{"compound": "(101̄) Ti₆N₅ surface", "space_group": "C2/m, No. 12", "method": "r2SCAN meta-GGA", "surface energy σ [J m⁻²]": 1.69}
{"compound": "(112̄) La₂Ti₂SiO₉ surface", "space_group": "C2/m, No. 12", "method": "r2SCAN meta-GGA", "surface energy σ [J m⁻²]": 1.07}
{"compound": "(100) TiW₇ surface", "space_group": "P4/mmm, No. 123", "method": "r2SCAN meta-GGA", "surface energy σ [J m⁻²]": 3.38}
{"compound": "(111) GaAl₂N₃ surface", "space_group": "Cm, No. 8", "method": "r²SCAN+rVV10", "surface energy σ [J m⁻²]": 2.44}
{"compound": "Ta3Al2C", "space_group": "P4132", "system": "(221) surface", "method": "r2SCAN meta-GGA", "surface energy σ [J m⁻²]": 2.55}
{"compound": "(130) BaMg₅Sn₂ surface", "space_group": "Immm, No. 71", "method": "r2SCAN meta-GGA", "surface energy σ [J m⁻²]": 0.67}
{"compound": "(110) chalcopyrite BeGeAs₂ surface", "method": "r²SCAN+rVV10", "surface energy σ [J m⁻²]": 1.07}
{"compound": "(103) YCu₆Ge₂ surface", "space_group": "P4/mmm, No. 123", "method": "r2SCAN meta-GGA", "surface energy σ [J m⁻²]": 1.26}
{"compound": "(010) AgCdAlTe₃ surface", "space_group": "Cm, No. 8", "method": "r2SCAN meta-GGA", "surface energy σ [J m⁻²]": 0.26}
{"compound": "HfCuGe2", "space_group": "P4/nmm", "system": "(103) surface", "method": "r2SCAN meta-GGA", "surface energy σ [J m⁻²]": 1.53}
{"compound": "(022̄1) La₂MgNi₁₆ surface", "space_group": "R3m, No. 160", "method": "r2SCAN meta-GGA", "surface energy σ [J m⁻²]": 1.90}
{"compound": "(001) Zr₃GaN surface", "space_group": "Cmcm, No. 63", "method": "r2SCAN meta-GGA", "surface energy σ [J m⁻²]": 2.07}
{"compound": "Ca5Hg3", "space_group": "I4/mcm", "system": "(001) surface", "method": "r2SCAN meta-GGA", "surface energy σ [J m⁻²]": 0.54}
{"compound": "(001) aluminum oxyfluoride surface", "space_group": "Pnma, No. 62", "method": "r2SCAN meta-GGA", "surface energy σ [J m⁻²]": 1.30}
{"compound": "(211) L12 yttrium trialuminide surface", "space_group": "Pm3̄m, No. 221", "method": "r2SCAN meta-GGA", "surface energy σ [J m⁻²]": 1.11}
{"compound": "(001) Nd₂ScSi₂ surface", "space_group": "P4/mbm, No. 127", "method": "r2SCAN meta-GGA", "surface energy σ [J m⁻²]": 1.45}
{"compound": "(213̄0) MnFeGa surface", "space_group": "P6₃/mmc, No. 194", "method": "r2SCAN meta-GGA", "surface energy σ [J m⁻²]": 1.77}
{"compound": "(100) HfFe₂Si₂ surface", "space_group": "Pbcm, No. 57", "method": "r2SCAN meta-GGA", "surface energy σ [J m⁻²]": 2.12}
{"compound": "(116) chalcopyrite magnesium germanium arsenide surface", "method": "r²SCAN+rVV10", "surface energy σ [J m⁻²]": 0.85}
{"compound": "La3MgBi5", "space_group": "P63/mcm", "system": "(10-10) surface", "method": "r²SCAN+rVV10", "surface energy σ [J m⁻²]": 0.64}
{"compound": "Zn3Al2S6", "space_group": "R3", "system": "(11-20) surface", "method": "r2SCAN meta-GGA", "surface energy σ [J m⁻²]": 0.61}
{"compound": "(121) Ag₂GaAlTe₄ surface", "space_group": "I4̄, No. 82", "method": "r2SCAN meta-GGA", "surface energy σ [J m⁻²]": 0.40}
{"compound": "(130) SrMg₅Sn₂ surface", "space_group": "Immm, No. 71", "method": "r2SCAN meta-GGA", "surface energy σ [J m⁻²]": 0.67}
{"compound": "(110) Fe₅SiB₂ surface", "space_group": "I4/mcm, No. 140", "method": "r2SCAN meta-GGA", "surface energy σ [J m⁻²]": 2.43}
{"compound": "(211) Cu₃GeTe₄ surface", "space_group": "I4̄2m, No. 121", "method": "r²SCAN+rVV10", "surface energy σ [J m⁻²]": 0.62}
{"compound": "LaGa2Al2", "space_group": "I4/mmm", "system": "(112) surface", "method": "r2SCAN meta-GGA", "surface energy σ [J m⁻²]": 0.80}
{"compound": "(001) Cu₁₃Ag₇ surface", "space_group": "P1, No. 1", "method": "r2SCAN meta-GGA", "surface energy σ [J m⁻²]": 1.13}
{"compound": "(101̄3) SrGaGe surface", "space_group": "P6₃/mmc, No. 194", "method": "r2SCAN meta-GGA", "surface energy σ [J m⁻²]": 0.69}
{"compound": "(101̄1) Ti₃V₂Ge₃ surface", "space_group": "P6₃/mcm, No. 193", "method": "DFT (PBEsol)", "surface energy σ [J m⁻²]": 2.37}
{"compound": "(331) Zr₆Cu₁₆Al₇ surface", "space_group": "Fm3̄m, No. 225", "method": "r2SCAN meta-GGA", "surface energy σ [J m⁻²]": 2.08}
{"compound": "(111) fcc cobalt surface", "experiment": "Co (Fm-3m): mean surface energy = 2.282 J/m² (high temperature, near melting point)", "method": "r2SCAN meta-GGA", "surface energy σ [J m⁻²]": 2.41}
{"compound": "(001) ZrGa surface", "space_group": "I4₁/amd, No. 141", "method": "r2SCAN meta-GGA", "surface energy σ [J m⁻²]": 1.54}